First-principles data

Crystal & Symmetry & System & Functional & Density of states within about 0.4 eV of the Fermi energy [states/eV per atom] \\
\hline
Ba3Zn4Si4 & Immm & - & HSE06 & 0.224 \\
WAl$_{5}$ & P6$_{3}$22, #182 & Lu substitutional on W, 1 in 8 & PBEsol & 0.261 \\
RuRh$_{6}$Pd & P4/mmm, #123 & - & r2SCAN & 1.202 \\
Sc$_{2}$Ni$_{4}$GaGe$_{3}$ & P$\bar{4}$m2, #115 & Zn substitutional on Ge (4-fold site), 1 in 12 & HISS & 0.452 \\